DFT results

HSE06 run on VGe3S8 (space group Immm) (remark: not the ground state; doubtful) finished: volume = 19.2 Å³ per atom
PBEsol run on LiGaSnS4 (space group I-4) finished: volume = 22.8 Å³ per atom
LDA run on In3Al3NP5 (space group No. 156), +0.5% uniaxial deformation along [1-100] finished: volume = 20.7 Å³ per atom
WC run on CsH2I (space group No. 59), +2.4% isotropic strain within the (001) plane finished: volume = 30.9 Å³ per atom